Calculated properties

When EuRhF$_{6}$ in P$\bar{1}$ is calculated with DFT-r2SCAN, the effective mass of electrons is 11.00 m0.
We ran DFT-r2SCAN on La$_{3}$BeVS$_{7}$ in P6$_{3}$ and found that its effective mass of electrons is 2.40 m0.
We ran r²SCAN+rVV10 on CsPaS3 in Pm-3m and found that its effective mass of electrons is 3.90 m0.
When Li$_{4}$TcH$_{6}$ in C2/c is calculated with DFT-r2SCAN, the effective mass of electrons is 3.00 m0.
When Hg$_{3}$ZrSe$_{2}$Cl$_{6}$ in P$\bar{3}$m1 is calculated with r²SCAN+rVV10, the effective mass of electrons is 1.10 m0.
We ran DFT-r2SCAN on NaLi2TlF6 in R3 and found that its effective mass of electrons is 0.78 m0.
We ran r²SCAN+rVV10 on Ca$_{3}$CdBr$_{6}$Cl$_{2}$ in C2/m and found that its effective mass of electrons is 0.53 m0.
When C$_{17}$H$_{10}$AgF$_{5}$N$_{4}$O$_{2}$ in P$\bar{1}$ is calculated with r²SCAN+rVV10, the effective mass of electrons is 3.50 m0.
We ran DFT-r2SCAN on BiBO3 in Pna21 and found that its effective mass of electrons is 1.10 m0.
We ran r²SCAN+rVV10 on CsTlGa2Br8 in R-3 and found that its effective mass of electrons is 0.55 m0.
We ran r²SCAN+rVV10 on alpha-Bi2O2(SeO3) in Aem2 and found that its effective mass of electrons is 0.83 m0.
We ran r²SCAN+U on Cs$_{3}$Cd$_{2}$MnF$_{9}$ in P$\bar{3}$m1 and found that its effective mass of electrons is 0.48 m0.
We ran DFT-r2SCAN on Cs$_{3}$MnO$_{3}$ in P$\bar{1}$ and found that its effective mass of electrons is 3.00 m0.
We ran r²SCAN+rVV10 on C14H12Br2HgN2O4 in C2/c and found that its effective mass of electrons is 2.30 m0.
We ran r²SCAN+rVV10 on C$_{2}$H$_{8}$N$_{6}$NiS$_{2}$ in P2$_{1}$/c and found that its effective mass of electrons is 4.50 m0.
When Li$_{2}$CeP$_{2}$ in P$\bar{3}$m1 is calculated with DFT-r2SCAN, the effective mass of electrons is 24.00 m0.
We ran HSE06 + spin-orbit coupling on InAsTe$_{3}$ in P2$_{1}$/m and found that its effective mass of electrons is 0.19 m0.
We ran r²SCAN+rVV10 on C5H6O3 in P21/c and found that its effective mass of electrons is 12.00 m0.
We ran DFT-r2SCAN on La$_{4}$N$_{2}$S$_{3}$ in Pnnm and found that its effective mass of electrons is 1.00 m0.
When C$_{19}$H$_{15}$N$_{2}$P in P$\bar{1}$ is calculated with r²SCAN+rVV10, the effective mass of electrons is 4.70 m0.
We ran DFT-r2SCAN on K$_{2}$LiBO$_{3}$ in C2 and found that its effective mass of electrons is 0.55 m0.
We ran r²SCAN+rVV10 on AgSeCl$_{4}$ in C2/c and found that its effective mass of electrons is 0.94 m0.
We ran r²SCAN+rVV10 on C11H14Ag2I3NS2 in P-1 and found that its effective mass of electrons is 9.30 m0.
We ran DFT-r2SCAN on YP3O9 in P21/m and found that its effective mass of electrons is 0.56 m0.
We ran r²SCAN+U+rVV10 on NaSn$_{2}$VCl$_{8}$ in P2/m and found that its effective mass of electrons is 6.80 m0.
When MgTi$_{2}$O$_{4}$ in P1 is calculated with r²SCAN+U, the effective mass of electrons is 12.00 m0.
When TlAsO3 in P-31c is calculated with r²SCAN+rVV10, the effective mass of electrons is 0.64 m0.
We ran r²SCAN+rVV10 on C15H18ClNO in P-1 and found that its effective mass of electrons is 4.60 m0.
When C$_{10}$H$_{10}$ClN$_{3}$O$_{2}$S in P$\bar{1}$ is calculated with r²SCAN+rVV10, the effective mass of electrons is 6.90 m0.
When C$_{20}$H$_{36}$BrCuN$_{4}$ in I$\bar{4}$m2 is calculated with r²SCAN+rVV10, the effective mass of electrons is 6.00 m0.
We ran r²SCAN+rVV10 on BaSrPH in Amm2 and found that its effective mass of electrons is 0.60 m0.
When La$_{2}$ZnTi$_{3}$O$_{10}$ in I$\bar{4}$m2 is calculated with DFT-r2SCAN, the effective mass of electrons is 0.65 m0.